Computed values

Compound & Symmetry & System & Theory & Remark & Theoretical band-gap energy [eV] \\
\hline
GeSi2 & C2/m, No. 12 & biaxial ε∥ = +1.5%, (001) plane & GW (G0W0@PBEsol) & - & 0.7 \\
HfSnO4 & Cmmm, No. 65 & -2.4% [001] uniaxial strain & optB88-vdW & - & 2.6 \\
NiSnO2Cl2 & - & two-dimensional structure & rSCAN & - & 0.6 \\
NiBi4 & P4/nbm, No. 125 & - & PBE & - & 0.0 \\
AgCuCl2 & R-3m, No. 166 & - & HSE06+D3(BJ) & doubtful: the step to a band edge, which was taken from another method's bands, may not hold here & 1.9 \\
K3TaNb2O9 & P4/mmm, No. 123 & [001], [110] shear strain component = +3.38% & PBEsol & - & 1.5 \\
otavite (CdCO3) & - & - & HSE06@PBE & - & 4.7 \\
RbHgF3 & Pm-3m, No. 221 & biaxial ε∥ = +3%, (001) plane & HSE06@PBE & - & 2.4 \\